Calculated properties

With r2SCAN+rVV10, we obtain for PaICl6 [P-1] an electron m* at 5° relative to [1−10] of 2.1 m0 and a m_e* at 2° from c of 28 m0.

With r2SCAN+rVV10, we obtain for C13H9FO3 [P-1] an E(VB) − E(VB−1) of 0.06 eV.

Calculations on Rh3PtSi2 [Pmc21] with r²SCAN yield a colour parameter L* of 77, an a* coordinate in CIELAB color space of 0.00, a CIELAB yellow-blue coordinate b* of 3 and a CIE 1976 a,b chroma of 3.

Calculations on Tl2Ni3PtSe6 [P-3m1] with HSE yield a calculated E_gap of 0.94 eV.